First-principles data

## monoclinic Ga₂InSc₃N₆ (space group C2/m), C2/m order with 40% unlike pairs
LAK results
remark: doubtful: it includes the strain energy of another functional's geometry
total energy with respect to the C2-ordered phase: -8.398 meV atom⁻¹

## Li2TaNbO6 (space group C2/m)
vdW-DF results
remark: doubtful: it includes the strain energy of another functional's geometry
total energy with respect to the C2-ordered phase: -0.308 meV atom⁻¹

## monoclinic ordered NbAs₀.₂₅P₀.₇₅ (space group Cc), Cc order with 50% unlike pairs
DFT-LDA results
remark: doubtful: it includes the strain energy of another functional's geometry
total energy with respect to the C2-ordered phase: -1.417 meV atom⁻¹

## triclinic ordered In₀.₅Ga₀.₅As (space group P1)
PBEsol+D3(BJ) results
remark: doubtful: it includes the strain energy of another functional's geometry
total energy with respect to the C2-ordered phase: 0.402 meV atom⁻¹

## monoclinic InScSi₂O₇ (space group C2/c)
GGA-PBEsol results
total energy with respect to the C2-ordered phase: 0.725 meV atom⁻¹

## monoclinic Ga₂Ag₂SeS₃ (space group Cm), P1 order with 67% unlike pairs
LAK results
remark: doubtful: it includes the strain energy of another functional's geometry
total energy with respect to the C2-ordered phase: 32.64 meV atom⁻¹

## monoclinic Sn₂Cd₂AsP₃ (space group Cm)
r²SCAN results
total energy with respect to the C2-ordered phase: 30.07 meV atom⁻¹

## HfZrN2 (space group C2/m), R-3m order
SevenNet-l3i5 (machine-learned potential) results
total energy with respect to the C2-ordered phase: -4.550 meV atom⁻¹

## orthorhombic AlGa₂In₂Sb₅ (space group C222)
GGA-PBEsol results
remark: doubtful: it relaxed to a cell whose proportions differ from the given one's by over 8%
total energy with respect to the C2-ordered phase: 0.346 meV atom⁻¹

## triclinic ordered Ta₀.₅Nb₀.₅P (space group P1)
GGA-PBEsol results
total energy with respect to the C2-ordered phase: -0.276 meV atom⁻¹